HSE06-D3//r2SCAN+rVV10 run on atomic N adsorbed on diamond(111), with one H on each top C atom, coverage 1.14 per nm², reacted: NH (with H from the surface, on C) (remark: not checked against measurements; other products may be lower) finished: reactive adsorption energy from the gas (negative if exothermic) = -2.84 eV
ωB97M-V/SMD//B3LYP-D4 run on first transition state in the aqueous cleavage of the Si-O bond of Si((CH2)3NH2)(OH)2-OSiH3 (a cluster model of a low-k film or a silane's monolayer) by water (helped by H3PO4), 3 further explicit waters, etchant at 1 mol/L, associative path; at this point: Si-O forms and H transfer finished: Si-O Wiberg bond order (bond to the leaving group) = 0.56, intrinsic atomic orbital charge on the central Si = 1.78 e, intrinsic atomic orbital charge on the leaving O = -1.04 e, Si-O Wiberg bond order (forming bond) = 0.44